According to DFT (r2SCAN), the CsCl-type RuAl Σ3 (112)[1-10] symmetric tilt boundary with Ru replacing Al (4.59 solute atoms per nm²) has a nearest-neighbour Ru–Ru spacing (minimum) of 2.55 Å, a d_min(Ru-Al) of 2.99 Å, a ruthenium solute charge by Bader partitioning of -0.07 e and a GB expansion along the plane normal, referenced to the clean GB of 0.07 Å. At the RPBE ΔSCF on r2SCAN+rVV10 geometries level, an F atom (bonded to 3 Ru of the surface; one of 2 alike) of the adsorbed product of the step WF5* → WF4* + F* (earlier: WF6 dissociates at its bond to F) on bare Ru(0001) (coverage 0.99 per nm²) (remark: not checked against measurements; the product may have lower forms) shows a F 1s binding energy plus the adsorbate-free surface's work function minus the 1s binding energy of F bonded to W in gaseous WF6 of -5.11 eV. At the CCSD(T)//ωB97X-D3(BJ) level, the gas-phase electron-impact dissociative ionization e + ReBr3 → ReBr2⁺ + Br + 2e (remark: not checked against measurements) shows a thermochemical threshold Eth(0 K) of 11.37 eV. At the r2SCAN + defect scattering theory level, Cu at the Al position (Cu_Al) in intermetallic IrAl in No. 221 (remark: not checked against measurements; may not be converged with the cell's size; spin-orbit coupling would change it) shows a residual resistivity per atomic percent in the dilute limit of 7.85 μΩ cm per at.%.